Calculated properties

Q: What does AM05 give for the (110) surface of Co4PdNi (Amm2) (5.4 Å film)?
A: The magnetic moment is 1.33 μB per atom.

Task: estimate the SOGGA result for iridium-site cadmium in Ba₂IrO₄ (#139) (substituted fraction x = 1/5) (remark: doubtful: it includes the strain energy of another functional's geometry).
Answer: substitution energy -1.35 eV

Task: estimate the r2SCAN result for hafnium-site lead in hafnon (HfSiO₄) (substituted fraction x = 1/6).
Answer: calculated largest Eg near the Fermi energy 2.328 eV and calculated electronic gap between occupied and empty levels 2.328 eV
Measurements on undoped HfSiO4 (amorphous) find a band gap of 6.0 eV.

Q: What does HSE06 give for magnesium-site indium in Mg₂Ga (#194) (substituted fraction x = 1/36) (remark: doubtful: it includes the strain energy of another functional's geometry)?
A: The substitution energy is -0.08 eV.

Q: What does PBEsol give for the (010) surface of Cd2ZnS2Te (Imm2) (8.4 Å film)?
A: The ionization energy is 5.11 eV.

Q: What does PBEsol give for titanium-site tungsten (8-fold site) in hexagonal Ti₅Si₃ (substituted fraction x = 1/20)?
A: The near-Fermi-level density of states (DOS, window half-width ≈ 0.4 eV) is 0.708 states/eV per atom.

Task: estimate the PBEsol+U result for a (100)-oriented surface of NbVO₅ (#129) (16.9 Å thick).
Answer: conduction band minimum below the vacuum level 5.52 eV

Q: What does PBEsol give for Ta₅MoIr₆ (#6)?
A: The formation energy from the elements is -0.55 eV/atom.

Task: estimate the MACE-MPA-0 (machine-learned potential) result for a (101̄0)-oriented surface of Ti₂RuAl₃ (#194) (4.4 Å thick).
Answer: surface energy per unit area 1.57 J m⁻²

Task: estimate the PET-OMAD-S+D3(BJ) (machine-learned potential) result for In3GaTe10 (Cm).
Answer: formation energy from the elements -0.16 eV/atom

Q: What does BEEF-vdW give for SrRu₂SiP (#107)?
A: The near-Fermi-level density of states (DOS, window half-width ≈ 0.2 eV) is 0.446 states/eV per atom.

Q: What does r²SCAN+SOC give for A15 Mo₃Ge (#223)?
A: The near-Fermi-level density of states (DOS, window half-width ≈ 0.4 eV) is 0.473 states/eV per atom.

Q: What does AM05 give for TaPtSi (#62) (remark: doubtful: it includes the strain energy of another functional's geometry)?
A: The formation energy from the elements is -0.80 eV/atom.

Task: estimate the PET-OMat-S (machine-learned potential) result for Cd2Zn2S3Se (Fmm2).
Answer: formation energy from the elements -0.70 eV/atom

Q: What does MACE-MPA-0 (machine-learned potential) give for a (101̄1)-oriented surface of CaO (#194) (8.3 Å thick)?
A: The surface energy per unit area is 1.12 J m⁻².
Experimentally, CaO (Fm-3m) has a mean surface energy of 1.31 J/m² (296 K, total surface energy, heat of solution).

Q: What does PET-OMat-S (machine-learned potential) give for neutral vanadium on the cobalt site in VCoSi (#189) (27-atom simulation cell, with respect to the elemental phases)?
A: The defect formation energy is 0.27 eV.